baddeleyite-type HfO<sub>2</sub>, silicon at the hafnium position neighboring the copper interstitial, lowest formation energy configuration for each q by DD-r2SCAN (remark: the supercell may bias an open shell's anisotropy; not checked against measurements) → P<sub>min</sub> (q = +2, E<sub>F</sub> at VBM), lowest principal value of the elastic dipole tensor P<sub>ij</sub> (P > 0 for expansion) -15.0 eV, middle principal elastic dipole moment at charge +2, Fermi level at VBM (sign convention: positive expands the crystal) 2.7 eV, largest principal value of the elastic dipole tensor in charge state +2 with the Fermi level at the VBM (positive for lattice expansion) 9.0 eV
4H-SiC, sulfur at the silicon position, lowest formation energy configuration for each q by DD-r2SCAN (remark: not checked against measurements) → lowest eigenvalue of the elastic dipole tensor in charge state 0 (positive for lattice expansion) -2.2 eV, intermediate eigenvalue of the elastic dipole tensor in charge state 0 (positive for lattice expansion) 1.3 eV, highest principal component of the elastic dipole tensor, P<sub>max</sub> (charge state 0, positive for expansion of the host) 18.0 eV
wurtzite AlN (P63mc), O on N's site next to a vacancy of Al, in its lowest form at each charge by r2SCAN meta-GGA (remark: the spin is unsure; not checked against measurements) → lowest eigenvalue of the elastic dipole tensor in charge state 0 (positive for lattice expansion) 0.3 eV, intermediate eigenvalue of the elastic dipole tensor in charge state 0 (positive for lattice expansion) 0.5 eV, highest principal component of the elastic dipole tensor, P<sub>max</sub> (charge state 0, positive for expansion of the host) 6.3 eV
alpha-Al2O3 (R-3c), interstitial Ru, in its lowest form at each charge by DD-r2SCAN (remark: the supercell may bias an open shell's anisotropy; not checked against measurements) → P<sub>min</sub> (q = +1, E<sub>F</sub> at VBM), lowest principal value of the elastic dipole tensor P<sub>ij</sub> (P > 0 for expansion) 20.0 eV, middle principal elastic dipole moment at charge +1, Fermi level at VBM (sign convention: positive expands the crystal) 22.7 eV, largest principal value of the elastic dipole tensor in charge state +1 with the Fermi level at the VBM (positive for lattice expansion) 38.2 eV
diamond cubic Si (Fd-3m), Ga on Si's site next to In on Si's site, in its lowest form at each charge by r2SCAN meta-GGA → P<sub>min</sub> (q = -1, E<sub>F</sub> at VBM), lowest principal value of the elastic dipole tensor P<sub>ij</sub> (P > 0 for expansion) 3.4 eV, middle principal elastic dipole moment at charge -1, Fermi level at VBM (sign convention: positive expands the crystal) 11.2 eV, largest principal value of the elastic dipole tensor in charge state -1 with the Fermi level at the VBM (positive for lattice expansion) 11.2 eV